Calculated properties

r2SCAN+rVV10 run on ordered Rb0.8K0.2H (Immm, no. 71) finished: n-type DOS effective mass = 1.1 m_e, conduction-band effective DOS at 300 K = 2.9e+19 cm^-3, energy difference between the first and second conduction bands = 0.12 eV, hole eff. mass = 1.4 m_e, density-of-states mass md* for holes = 3.6 m_e, 300 K effective density of valence-band states NV = 1.7e+20 cm^-3
r2SCAN+rVV10 run on Y4Bi2S9 (P-3c1) finished: n-type DOS effective mass = 4.3 m_e, conduction-band effective DOS at 300 K = 2.2e+20 cm^-3, energy difference between the first and second conduction bands = 0.00 eV, hole eff. mass = 0.75 m_e, density-of-states mass md* for holes = 0.68 m_e, 300 K effective density of valence-band states NV = 1.4e+19 cm^-3
r2SCAN run on CaTi(PO4)2 (P-3m1, no. 164) finished: n-type DOS effective mass = 1.5 m_e, conduction-band effective DOS at 300 K = 4.5e+19 cm^-3, energy difference between the first and second conduction bands = 0.30 eV, hole eff. mass = 6.9 m_e, density-of-states mass md* for holes = 7.4 m_e, 300 K effective density of valence-band states NV = 5e+20 cm^-3
r2SCAN run on Rb3Ag2HAs4O14 (P-1, no. 2) finished: n-type DOS effective mass = 10 m_e, conduction-band effective DOS at 300 K = 8.4e+20 cm^-3, separation between the lowest conduction band and the next one of the same spin = 0.00 eV, hole eff. mass = 4.8 m_e, density-of-states mass md* for holes = 12 m_e, 300 K effective density of valence-band states NV = 1e+21 cm^-3
r2SCAN+rVV10 run on C14H8Br6 (P-1) finished: n-type DOS effective mass = 3.1 m_e, conduction-band effective DOS at 300 K = 1.4e+20 cm^-3, energy difference between the first and second conduction bands = 0.15 eV, hole eff. mass = 7.3 m_e, density-of-states mass md* for holes = 6.3 m_e, 300 K effective density of valence-band states NV = 4e+20 cm^-3
r2SCAN run on HfTi3O8 (P-1) finished: n-type DOS effective mass = 9.5 m_e, conduction-band effective DOS at 300 K = 7.3e+20 cm^-3, energy difference between the first and second conduction bands = 0.00 eV, hole eff. mass = 1.9 m_e, density-of-states mass md* for holes = 3.2 m_e, 300 K effective density of valence-band states NV = 1.5e+20 cm^-3
r2SCAN run on tristrontium silicate (P4/ncc, no. 130) finished: n-type DOS effective mass = 0.42 m_e, conduction-band effective DOS at 300 K = 6.9e+18 cm^-3, energy difference between the first and second conduction bands = 0.29 eV, hole eff. mass = 2.2 m_e, density-of-states mass md* for holes = 8.9 m_e, 300 K effective density of valence-band states NV = 6.7e+20 cm^-3
r2SCAN+rVV10 run on Cs2Hg3Sn2S8 (P-1, no. 2) finished: n-type DOS effective mass = 0.34 m_e, conduction-band effective DOS at 300 K = 5.1e+18 cm^-3, energy difference between the first and second conduction bands = 0.60 eV, hole eff. mass = 1.6 m_e, density-of-states mass md* for holes = 2.3 m_e, 300 K effective density of valence-band states NV = 8.8e+19 cm^-3
r2SCAN run on SrGa2O4 (I-42d) finished: n-type DOS effective mass = 0.35 m_e, conduction-band effective DOS at 300 K = 5.3e+18 cm^-3, energy difference between the first and second conduction bands = 2.32 eV, hole eff. mass = 6.2 m_e, density-of-states mass md* for holes = 11 m_e, 300 K effective density of valence-band states NV = 9.3e+20 cm^-3
r2SCAN run on Ag2PdIrF8 (P-1, no. 2) finished: n-type DOS effective mass = 26 m_e, conduction-band effective DOS at 300 K = 3.3e+21 cm^-3, separation between the lowest conduction band and the next one of the same spin = 0.77 eV, hole eff. mass = 3.8 m_e, density-of-states mass md* for holes = 10 m_e, 300 K effective density of valence-band states NV = 8e+20 cm^-3
r2SCAN+rVV10 run on C6H6Au2N4Sn (C2/c, no. 15) finished: n-type DOS effective mass = 2.2 m_e, conduction-band effective DOS at 300 K = 8.1e+19 cm^-3, energy difference between the first and second conduction bands = 0.44 eV, hole eff. mass = 0.66 m_e, density-of-states mass md* for holes = 2.4 m_e, 300 K effective density of valence-band states NV = 9.5e+19 cm^-3
r2SCAN+rVV10 run on KCeZnSe3 (Cmcm, no. 63) finished: n-type DOS effective mass = 19 m_e, conduction-band effective DOS at 300 K = 2e+21 cm^-3, separation between the lowest conduction band and the next one of the same spin = 0.00 eV, density-of-states mass md* for holes = 30 m_e, 300 K effective density of valence-band states NV = 4.1e+21 cm^-3, spacing between the uppermost valence band and the next one of like spin = 0.00 eV
r2SCAN run on NaZn2(HPO4)(PO4) (P-1, no. 2) finished: n-type DOS effective mass = 0.51 m_e, conduction-band effective DOS at 300 K = 9.2e+18 cm^-3, energy difference between the first and second conduction bands = 1.77 eV, hole eff. mass = 7.4 m_e, density-of-states mass md* for holes = 9.9 m_e, 300 K effective density of valence-band states NV = 7.8e+20 cm^-3
r2SCAN+rVV10 run on Tl2Hg2PdCl8 (C2/m) finished: n-type DOS effective mass = 7.4 m_e, conduction-band effective DOS at 300 K = 5e+20 cm^-3, energy difference between the first and second conduction bands = 0.91 eV, hole eff. mass = 3.0 m_e, density-of-states mass md* for holes = 4.5 m_e, 300 K effective density of valence-band states NV = 2.4e+20 cm^-3
r2SCAN run on BeP2 (P41212) finished: n-type DOS effective mass = 1.8 m_e, conduction-band effective DOS at 300 K = 6.1e+19 cm^-3, energy difference between the first and second conduction bands = 0.13 eV, hole eff. mass = 0.62 m_e, density-of-states mass md* for holes = 1.6 m_e, 300 K effective density of valence-band states NV = 5.1e+19 cm^-3
r2SCAN run on BaCaZnSn (F-43m, no. 216) finished: n-type DOS effective mass = 1.5 m_e, conduction-band effective DOS at 300 K = 4.6e+19 cm^-3, energy difference between the first and second conduction bands = 0.60 eV, hole eff. mass = 0.25 m_e, density-of-states mass md* for holes = 1.6 m_e, 300 K effective density of valence-band states NV = 5.2e+19 cm^-3